Simulation summary

## wz-CoO(0001) with 5.7 bridging OH nm⁻², as a model of the native oxide on cobalt, reaction HfCl4 → HfCl3* + Cl* at a full inhibitor layer of acetylacetone (enol) (bound by Hacac + OH* → C5H7O2* + H2O; 2.8 per nm²), simulation cell cross-section 1.40 nm²
r2SCAN+rVV10 results
remark: an unconfirmed saddle
atoms-in-molecules (AIM) charge of the reacting Co atom at the transition state: 1.23 e
atoms-in-molecules (AIM) charge of the reacting O atom at the transition state: -1.23 e
atoms-in-molecules (AIM) charge of the reacting Hf atom at the transition state: 2.52 e
atoms-in-molecules (AIM) charge of the reacting Cl atom at the transition state: -0.69 e

## bare Co(0001), reaction Mo(MeCp)(CO)2(NO) → Mo(MeCp)(CO)(NO)* + CO* (Mo(MeCp)(CO)2(NO) = dicarbonyl(methylcyclopentadienyl)(nitrosyl)molybdenum), 0.84 nm² cell
r2SCAN+rVV10 results
atoms-in-molecules (AIM) charge of the reacting Co atom at the transition state: 0.11 e
atoms-in-molecules (AIM) charge of the reacting Mo atom at the transition state: 1.35 e
atoms-in-molecules (AIM) charge of the reacting C atom at the transition state: 0.58 e

## Ru(0001) (clean surface), reaction CoCp2 → Co(C5H5)* + C5H5* (CoCp2 = bis(cyclopentadienyl)cobalt), simulation cell cross-section 1.01 nm²
r2SCAN+rVV10 results
remark: an unconfirmed saddle
atoms-in-molecules (AIM) charge of the reacting Co atom at the transition state: 0.78 e

## α-cristobalite SiO2(101) with 4.9 single silanols per nm², reaction O-Co(C5H5)* + H2O + H2O → O-Co(OH)* + CpH + H2O (co-reactant's ligand exchange; following O-H* + CoCp2 → O-Co(C5H5)* + CpH; the grafted Co is bonded to one O and one OH of the surface), 1.63 nm² cell
r2SCAN+rVV10 results
remark: the reference surface isn't in its lowest form; the reference surface relaxed to a lower form
Bader partial charge of the reacting cobalt atom at the transition state: 1.09 e